First-principles data

HSE06 run on hollandite Ir4KO8 (C2/m) finished: calculated band gap = 0.00 eV
r2SCAN run on Ba3Zn2Sn3 (Cmcm) finished: colour CIELAB (L*) = 79, colour CIELAB (a*) = -1, colour CIELAB (b*) = -2, colour CIELAB (C*) = 2